First-principles data

DFT-r2SCAN gives La5Si4 in P41212 (remark: the magnetic order is undecided) a magnetic moment of 0.2 μB/atom.
DFT-r2SCAN predicts that triclinic Al8In3BP12 in P1, #1 has an optical dielectric constant calculated with r2SCAN of 8.22.